Simulation summary

We ran r2SCAN+rVV10 on a surface Si atom (bonded to 4 Ni and Si, and to O of the adsorbate; 0.2 Å above the adsorbate-free surface's top heavy atom; one of 3 alike) beside intact adsorbed RuO4 on clean NiSi(010) (Pnma setting, b the shortest axis) (coverage 0.89 per nm²) (remark: the thin slab distorts; the surface is metastable, as it has a lower form; partly dissociated, with a bond stretched by over 18%; at best metastable, as a reacted form is lower) and found that its shortest bond length Si-Ni is 2.24 Å, its longest bond length Si-Ni is 2.58 Å, its bond length Si-Si is 2.51 Å and its bond length Si-O (to the adsorbate) is 1.62 Å.